Calculated properties

Calculations on an O atom (bonded to 2 In and 1 Zn; 3.72 Å from the defect) at an O vacancy holding one H (charge +1; as H on metal; the missing O was bonded to 2 In and 1 Ga; nearest metals Ga at 1.9 Å, In at 2.0 Å, In at 2.4 Å, Ga at 3.3 Å and Zn at 3.4 Å) in InGaZnO4 quenched into the amorphous state at 3 K ps⁻¹ with r²SCAN (remark: such values missed their lab check; a learned potential made the glass) yield a ¹⁷O C_Q of 4.65 MHz and a quadrupole asymmetry parameter η of 0.73. Calculations on an O atom (bonded to 1 Ga and 3 Zn; 2.74 Å from the defect) at an O vacancy holding one H (charge -1; as H on metal; the missing O was bonded to 1 Ga and 2 Zn; nearest metals Ga at 1.5 Å, Zn at 1.7 Å, Zn at 1.8 Å, Zn at 2.7 Å and Ga at 3.3 Å) in amorphous indium gallium zinc oxide with an atomic ratio of In:Ga:Zn = 1:3:6 with r²SCAN (remark: such values missed their lab check; a learned potential made the glass; metals trap two of the electrons, and in HSE06 such forms are almost never as stable as charge +1) yield a ¹⁷O C_Q of 2.26 MHz and a quadrupole asymmetry parameter η of 0.77. With HSE06 on r2SCAN geometries, we obtain for an O atom (bonded to 2 Ga and 1 Zn at 1.80 to 1.92 Å) in amorphous indium gallium zinc oxide with an atomic ratio of In:Ga:Zn = 2:2:1 (pristine, quenched model 7) (remark: such values missed their lab check; a learned potential made the glass) a ¹⁷O C_Q of 5.08 MHz. With LAK on r2SCAN geometries, we obtain for an O atom (neighbours Zn at 1.95 Å (which has 4 O), Zn at 2.03 Å (4 O), Zn at 2.10 Å (4 O), In at 2.12 Å (4 O); 2.12 Å from the defect) at an O vacancy (charge +2; the missing O was bonded to 2 In and 2 Zn; nearest metals Zn at 2.0 Å, Zn at 2.4 Å, In at 2.4 Å, In at 2.7 Å and Zn at 3.0 Å) in amorphous indium gallium zinc oxide with an atomic ratio of In:Ga:Zn = 5:1:6 (remark: such values missed their lab check; a learned potential made the glass) a ¹⁷O C_Q of -1.31 MHz and a quadrupole asymmetry parameter η of 0.09.